DFT results

Sc2Ti2O7 in Fd-3m was studied in r²SCAN, harmonic, where its min. optical phonon freq. at Γ (DFT-r2SCAN, neg. if imag.) equals -122 cm^-1, its ω_max(Γ) (r2SCAN, no LO-TO splitting) equals 836 cm^-1, its lowest cell-doubling phonon frequency (r2SCAN, negative if imaginary) equals -115 cm^-1, its most negative vibrational frequency with the r2SCAN meta-GGA (0 if all frequencies are real) equals -122 cm^-1 and its phonon cutoff frequency from r2SCAN equals 866 cm^-1.